* Mg3Hg2STe4 (Cm): hybrid DFT (HSE06) volume 32.3 Å³ per atom
* BaYPd2Ga2 (P-3m1), (11-20) surface plane, 9.0 Å thick film: HISS (remark: doubtful: it includes the strain energy of another functional's geometry) surface energy 0.94 J/m²
* Lu2NbVO8 (I-4m2): MACE-MPA-0 (machine-learned potential) bulk modulus 145 GPa
* GeSb2Te4 (R3m), Mg on the Ge site (MgGe), 25% Mg doping: rVV10 calculated gap between filled and empty levels 0.175 eV
* ordered Mg0.8Zn0.2Ag, (110)-cut slab, approximately 9 Å thick, with Al on the outermost Mg sites: optB88-vdW work function 4.47 eV
* ordered Zr0.75Ti0.25MoGe (Pm): mBEEF (remark: doubtful: it includes the strain energy of another functional's geometry) formation energy -0.61 eV per atom
* ZrAuZn2 (F-43m): DFT (PBEsol) (remark: without LO-TO splitting) highest zone-center phonon 190 cm⁻¹
* ordered In0.4Ga0.6P0.2Sb0.8 (Cm), neutral In vacancy (VIn) (site 1 of 2), 30-site supercell: SCAN+rVV10 (remark: doubtful) net spin moment of the cell 0.333 μB, largest spin moment on one atom 0.044 μB
* L12 NbRu3 (Pm-3m), Li on the Ru site (LiRu), 1 of 24 replaced: MS-B86bl (remark: doubtful: it includes the strain energy of another functional's geometry) substitution energy 0.99 eV
* Pb4SnSe5 (C2/m): r2SCAN+rVV10 volume 28.5 Å³ per atom
* CaSc2Pt3 (P4/mmm), Cd substituting for Ca, 1 in 4: optB88-vdW (remark: doubtful: it includes the strain energy of another functional's geometry) substitution energy 1.10 eV
* Sc3Mo4 (I4/mmm): DFT (r2SCAN) lattice constant a 3.208 Å, lattice constant c 25.42 Å, density 6.585 g/cm³, mean distance to the nearest neighbour 2.756 Å, shortest distance between two atoms 2.640 Å
* PtNi5 (P4/mmm), (101) surface plane, 12.5 Å thick film: hybrid DFT (HSE06) calculated band gap 0.00 eV
* Pd2AgSb (Fm-3m), (110) surface, 6.8 Å film: DFT-LDA (remark: doubtful: it includes the strain energy of another functional's geometry) surface energy 1.14 J/m²
* Ru4Ir (P-6m2), Co on the Ru site (CoRu) (site 4 of 5), 4.17% Co doping: DFT (PBEsol) density of states within about 0.4 eV of the Fermi level 0.845 states/eV per atom
* H2MnPCO6 (C2/m), Pt on the Mn site (PtMn), 1 of 4 replaced: PBEsol+U (remark: doubtful) calculated widest gap near the Fermi level 0.949 eV
* ordered In0.125Ga0.75Al0.125Sb (P1): DFT (r2SCAN) lattice constant a 4.378 Å, lattice constant b 7.580 Å, lattice constant c 15.17 Å
* V11Cr (Cmmm), (010) surface plane, 6.3 Å thick film: HSEsol work function 5.09 eV
* In3SbTe6 (Pm): r2SCAN+D4 (remark: doubtful: it includes the strain energy of another functional's geometry) formation energy -0.33 eV per atom
* Fe5Ge3 (P63/mcm), Al on the Fe site (AlFe) (8-fold site), 1 of 20 replaced: r2SCAN+rVV10 density of states within about 0.4 eV of the Fermi level 0.591 states/eV per atom, spin polarisation near the Fermi level -41.92 %, net spin moment of the cell 45.28 μB, largest spin moment on one atom 2.849 μB
* Cs4TeHI (I4mm), neutral Cs vacancy (VCs) (next to 2 H), 35 atoms per supercell, pure elements as reference: DFT (r2SCAN) formation energy 2.58 eV
* KN2O2SF5 (P21/m), Cl on the O site (ClO) (2-fold site), 1 of 8 replaced: OFR2 net spin moment of the cell 1 μB, largest spin moment on one atom 0.261 μB
* WPd4, (001) film, about 8 Å thick, with Pt for the outermost Pd: DFT-LDA work function 5.66 eV
* CrSbS3 (Pnma), (001) surface, 18.8 Å film: hybrid DFT (HSE06) ionization energy 5.81 eV